{"formula": "orthorhombic TaNbP₂", "sg": "Imm2, #44", "case": "tungsten on the tantalum site, 1 in 9", "xc": "PBEsol", "substitutional energy [eV]": 0.94}
{"formula": "monoclinic Mo₃ReS₄Te₄", "sg": "Pm, #6", "case": "neutral sulfur interstitial, 24-atom cell, from the pure elements", "xc": "PET-OMAD-S (machine-learned potential)", "remark": "doubtful: it includes the strain energy of another functional's geometry", "ΔEf [eV]": 2.27}
{"formula": "orthorhombic Mo₂Fe", "sg": "Fmmm, #69", "case": "(001) surface plane, 12.9 Å film", "xc": "PW91", "mean density of states in a window of roughly ±0.2 eV centred on EF [states/eV per atom]": 0.871, "spin polarization P close to the Fermi level [%]": 8.36, "largest on-site spin moment [μ_B]": 2.317}
{"formula": "Bi₂Sb₂Se₃Te₃", "case": "chlorine on the tellurium site (site 2 of 3) in a sheet, 1 in 6", "xc": "PBE", "remark": "doubtful: it includes the strain energy of another functional's geometry", "substitutional energy [eV]": -0.48}
{"formula": "BiTeCl", "sg": "P63mc", "case": "sheet, 1 layer", "xc": "LDA", "remark": "doubtful", "directional harmonic mean hole mass ⟨1/mh*⟩⁻¹ [mₑ]": 0.462}
{"formula": "Cu3Au-type ScIr₃", "case": "(111) surface plane, 4.5 Å film", "xc": "r2SCAN", "remark": "doubtful: it includes the strain energy of another functional's geometry", "surface energy [J/m^2]": 2.12}
{"formula": "In2AlAs2Sb", "sg": "Imm2", "case": "(100) surface, 8.5 Å film", "xc": "WC", "ionization potential (IP) [eV]": 4.81}
{"formula": "monoclinic AlGaN₂", "sg": "Cm, #8", "xc": "HSE06@PBE", "calculated band gap Eg [eV]": 4.15}
{"formula": "monoclinic HfO₂", "sg": "P2₁/c, #14", "case": "(001) surface plane, 13.1 Å film", "measured": "bulk HfO2 (monoclinic, P21/c): band gap = 5.7 eV", "xc": "HSE06@PBE", "calculated band gap Eg [eV]": 5.55}
{"formula": "monoclinic Fe₄Co", "sg": "C2/m, #12", "case": "(100) surface plane, 17.1 Å film", "xc": "MACE-MPA-0 (machine-learned potential)", "surface energy [J/m^2]": 2.83}
{"formula": "ZrTe2", "sg": "P-3m1", "case": "sheet, 1 layer", "xc": "LDA", "remark": "doubtful: it includes the strain energy of another functional's geometry", "formation energy from the elements [eV per atom]": -0.81}
{"formula": "B1 SiC", "xc": "PBE", "remark": "doubtful", "mean density of states in a window of roughly ±0.4 eV centred on EF [states/eV per atom]": 0.129}